DFT results

| formula | symmetry | system | theory | remark | ionization potential (IP) [eV] | measured |
|---|---|---|---|---|---|---|
| SrZrO3 | C2/c, no. 15 | (110) surface, thickness t = 11.1 Å | optB86b-vdW | - | 4.9 | - |
| Li6UO6 | R-3m, no. 166 | (10-11) surface, thickness t = 15.5 Å | r²SCAN+D4 | - | 4.9 | - |
| NaSrBi | - | film with its surfaces parallel to the (10-10) planes, roughly 7 angstroms thick, using the ordered phase's crystallographic axes, outermost strontium atoms replaced by calcium | DFT (PBEsol) | - | 3.5 | - |
| RhAsTe | P2_13, no. 198 | (001) surface, thickness t = 12.3 Å | HSEsol | - | 5.2 | - |
| Bi2O2Se | C2/c, no. 15 | (001) surface, thickness t = 11.5 Å | DFT (PBEsol) | - | 5.9 | Bi2O2Se (I4/mmm): ionisation energy = 5.1 eV (n-type, valence band level) |
| Zr2N2O | C2/m, no. 12 | (010) surface, thickness t = 8.5 Å | DFT-LDA | - | 5.0 | - |
| BiAsSe3 | R3m | sheet, 1 layer | mBEEF | doubtful | 6.2 | - |
| In3GaSe4 | Cm, no. 8 | two-dimensional (2D) nanosheet, 2 monolayers | TASK | doubtful | 5.7 | - |